Simulation summary

the gas-phase dissociative ionization e⁻ + GeCl3(OEt) → GeCl3⁺ + OEt + 2 e⁻ by B2GP-PLYP-D3(BJ)//ωB97X-D3(BJ) (remark: not checked against measurements; a structure keeps a stray imaginary mode) → thermochemical onset at 0 K 12.19 eV
electron-induced heterolysis Sn(OAc)2 → Sn(OAc)⁺ + OAc⁻ in the gas phase by ωB97M-V//ωB97X-D3(BJ) (remark: not checked against measurements) → thermochemical onset at 0 K 7.58 eV
gas-phase dissociative electron attachment e⁻ + NEtMe2 → NMe2⁻ + C2H5, parent molecule: ethyldimethylamine by CCSD(T)//ωB97X-D3(BJ) (remark: not checked against measurements) → thermochemical onset at 0 K 2.80 eV
gas-phase dissociative electron attachment e⁻ + FeCp → Fe + Cp⁻ by CCSD(T)//ωB97X-D3(BJ) (remark: not checked against measurements; a ground state's spin is unsure) → thermochemical onset at 0 K 0.91 eV
gas-phase electron-impact dissociative ionization e + HfH2Cl2 → HfHCl2⁺ + H + 2e by PBE0-D3(BJ)//ωB97X-D3(BJ) (remark: not checked against measurements) → thermochemical onset at 0 K 10.72 eV
the gas-phase dissociative electron attachment e⁻ + PtF4 → PtF3 + F⁻ by B2GP-PLYP-D3(BJ)//ωB97X-D3(BJ) (remark: not checked against measurements) → thermochemical onset at 0 K -0.38 eV
the gas-phase dissociative ionization e⁻ + Al(CF3)Cl → AlCl + CF3⁺ + 2 e⁻ by r²SCAN-D4//ωB97X-D3(BJ) (remark: not checked against measurements) → thermochemical onset at 0 K 10.52 eV
gas-phase dissociative ionization e⁻ + Zr(OiPr) → Zr⁺ + OiPr + 2 e⁻ by r²SCAN-D4//ωB97X-D3(BJ) (remark: not checked against measurements; an atom's spin-orbit lowering may be too small) → thermochemical onset at 0 K 11.16 eV
electron-impact dissociative attachment of TaF2(NH2) gas forming TaF(NH2) and F⁻ by CCSD(T)//ωB97X-D3(BJ) (remark: not checked against measurements; a ground state's spin is unsure) → thermochemical onset at 0 K 3.22 eV
gas-phase dissociative ionization e⁻ + Zn(Me-amd) → Zn⁺ + Me-amd + 2 e⁻, Me-amd: N,N'-dimethylacetamidinato by PBE0-D3(BJ)//ωB97X-D3(BJ) (remark: not checked against measurements) → thermochemical onset at 0 K 10.46 eV
the gas-phase ion-pair formation e⁻ + AsOBr3 → AsBr3⁺ + O⁻ + e⁻ by CCSD(T)//ωB97X-D3(BJ) (remark: not checked against measurements) → thermochemical onset at 0 K 11.52 eV
electron-impact dissociative attachment of GeF2I2 gas forming GeFI2 and F⁻ by CCSD(T)//ωB97X-D3(BJ) (remark: not checked against measurements) → thermochemical onset at 0 K 1.71 eV